First-principles data

Calculations on an O atom (bonded to 3 Ga; 2.15 Å from the defect) at an O vacancy (charge +2; the missing O was bonded to 1 In and 2 Ga; nearest metals Ga at 2.4 Å, Ga at 2.6 Å, In at 2.6 Å, In at 3.0 Å and Ga at 3.1 Å) in amorphous In-Ga-O with In:Ga = 1:5 with LAK on r²SCAN geometries (remark: such values missed their lab check; a learned potential made the glass; includes a lasting rearrangement of the glass) yield a NQCC C_Q for ¹⁷O of 5.29 MHz.
With LAK on r²SCAN geometries, we obtain for an O atom (bonded to 3 Ga; 3.68 Å from the defect) at an O vacancy (charge +2; the missing O was bonded to 3 Ga; nearest metals Ga at 2.6 Å, Ga at 2.7 Å, Ga at 2.8 Å, Ga at 3.0 Å and Ga at 3.4 Å) in amorphous Ga-Zn-O with Ga:Zn = 5:1 (remark: such values missed their lab check; a learned potential made the glass) a NQCC C_Q for ¹⁷O of -4.48 MHz.